With LDA, we obtain for Al4NAs2Bi (I-4, No. 82) (remark: without LO-TO splitting) a highest-frequency Γ mode without LO–TO splitting of 555 cm⁻¹.

With HSE03, we obtain for HfZr2 (P6/mmm) (-0.5% biaxial strain in the (0001) plane) (remark: without LO-TO splitting) a highest-frequency Γ mode without LO–TO splitting of 156 cm⁻¹.